Calculated properties

DFT-PBEsol run on ordered Cd0.25Hg0.25Zn0.5Se0.5S0.5 (Pm), Li_{Hg} center, 1 in 4 finished: substitutional energy = -1.22 eV
SevenNet-0+D3(BJ) (machine-learned potential) run on Mg2SnSiN4 (I-4), Cu substituting for Mg (site 1 of 2), 1 in 8 finished: substitutional energy = 3.48 eV